Calculated properties

crystal & case & method & remark & anisotropic hyperfine constant b of ⁹³Nb (A∥ = a + 2b) [MHz] \\
\hline
monoclinic HfO2 & Ca_Hf-Nb_Hf associate, charge -2, spin 1/2, about C1 symmetry, nucleus: Nb with 7 O at 1.95 to 2.27 Å, part of the defect and with the most spin & PBEsol on HSE06 geometries & transition-metal guests' couplings missed their lab check; the orbital term is left out, and may be large & -90.4 \\
monoclinic ZrO2 & La_Zr-Nb_Zr associate, charge -1, spin 1/2, about C1 symmetry, nucleus: Nb with 7 O at 1.98 to 2.29 Å, part of the defect and with the most spin & DD-PBE0 on HSE06 geometries & transition-metal guests' couplings missed their lab check; the orbital term is left out, and may be large & -96.7 \\
Ge & Nb_Ge center, at the measured lattice, charge -1, spin 1, about Td symmetry, nucleus: Nb with 4 Ge at 2.53 Å, part of the defect and with the most spin & r2SCAN on HSE06 geometries & transition-metal guests' couplings missed their lab check; a mean over unlike nuclei or directions; the orbital term is left out, and may be large; in a test radical the isotropic part was over 25% off the all-electron value & 0.00 \\